DFT results

When orthorhombic Hf3AlN [Cmcm] ((001) in-plane biaxial strain of +1.5%) is calculated with PBE, the longest distance from N to its first shell of neighbours is 2.264 Å and the strain normal to the (001) plane is -1.066 %.
When orthorhombic lanthanum titanium trioxide [Pnma] (cell parameters taken from LaLuO3) is calculated with PBEsol, the theoretical band gap is 0.00 eV. Experiment gives unstrained LaTiO3 (orthorhombic perovskite, Pnma) a band gap of 0.2 eV (Mott gap).